Simulation summary

crystal	system	method	remark	minimum Zr–O bond length [Å]	distance from Zr to its farthest bonded O neighbor [Å]	minimum Zr–F bond distance to the adsorbed species [Å]	maximum Zr–F bond distance to the adsorbate [Å]
bare monoclinic ZrO2(-111)	surface Zr atom (bonded to 6 O, and to 2 F of the adsorbate; 0.4 Å below the adsorbate-free surface's top heavy atom) beside reacted XeF2 (split into Xe (on Zr) and 2 × F (on Zr)), coverage 0.75 per nm²	r2SCAN+rVV10	other products may be lower	2.01	2.64	1.91	2.40